Calculations on one impact of a neutral 14.3 eV Xe atom on pristine platinum (111) surface (incidence angle 45° from the surface normal, impact parameters 0.44 and 1.89 Å to two top-layer Pt atoms, slab at 0 K) with PBEsol molecular dynamics (remark: not checked against measurements; one trajectory, not a mean) yield a number of unhealed bond breaks in the slab of 0.00.